With RPA+rSE@PBEsol//r2SCAN+rVV10, we obtain for HF adsorbed on an amorphous SiO2 surface carrying 4.1 F per nm² (coverage 0.69 per nm², intact) (remark: not checked against measurements; one small patch, and a learned potential made the glass; the surface is metastable, as it has a lower form) an electronic adsorption energy ΔE_ads, exothermic negative of -0.34 eV.